The point defect Co_{Fe} (14-fold site) in Nb-V-Fe compound NbV4Fe5 in P4/mmm (1/20 substitution) was studied in PBEsol, where its substitution energy equals 0.2 eV.
ordered Ba2AuS2Br0.5Cl0.5 in P2/m was studied in AM05 (remark: doubtful: the cells may differ in a second way, such as a distortion that only some of them made, so their differences needn't come from the stated change), where its mean electron mass equals 1.57 electron masses.
The neutral point defect In_{Al} (site 2 of 7) in ordered In0.125Al0.875P0.75As0.25 in Cm (32-atom host supercell) was studied in HSE06, where its mean outward shift of the defect site's first shell of neighbours equals 0.125 Å and its largest shift of a host atom equals 0.162 Å.
The point defect Al_{Fe} in Sr-Fe-Ga compound Sr2FeGa3 in P63/mmc (1/6 substitution) was studied in PBEsol (remark: not the ground state), where its substitution energy equals -1.1 eV.
The (0001) surface plane of hcp cobalt metal in P63/mmc (t_film = 13.9 Å) was studied in HSE06 (remark: doubtful: the cells may be in different spin or electronic states, so their differences needn't come from the stated change), where its net moment equals 1.9 μB per atom.
The (110) surface plane of Ca-Ag compound Ca2Ag in Pnma (t_film = 3.5 Å) was studied in MVS, where its work function equals 2.6 eV.
The point defect Pb_{In} (site 3 of 4) in In4Al3As2Sb5 in Cm (1/12 substitution) was studied in PET-OMat-S+D3(BJ) (machine-learned potential), where its substitution energy equals 0.8 eV.
The point defect Ga_{Si} (next to 6 Ti) in WTi5C4Si2 in P3m1 (1/8 substitution) was studied in r2SCAN, where its density of states within about 0.4 eV of the Fermi level equals 0.290 states/eV per atom.
the Sc-Co-Al compound Sc2Co3Al in P63/mmc was studied in r2SCAN, where its energy of formation equals -0.3 eV per atom.
the Sr-Pd-In compound SrPd2In in R-3m was studied in SevenNet-0 (machine-learned potential), where its elastic constant C44 equals 15.75 GPa, its Poisson's ratio (Hill average) equals 0.331, its longitudinal speed of sound in a polycrystal equals 3.551 km/s, its transverse speed of sound in a polycrystal equals 1.787 km/s and its elastic Debye temperature equals 205.6 K.
Within r2SCAN, the point defect Pd_{Ru} (site 3 of 4) in Ti-Nb-Ru compound Ti2NbRu3 in P4/mmm (8.33% Pd substitution) is found to have a density of states within about 0.4 eV of the Fermi level of 0.723 states/eV per atom.
Within r2SCAN+SOC, the point defect Ir_{Ta} in α-ditantalum carbide in P-3m1 (16.7% Ir substitution) is found to have a density of states within about 0.4 eV of the Fermi level of 0.438 states/eV per atom.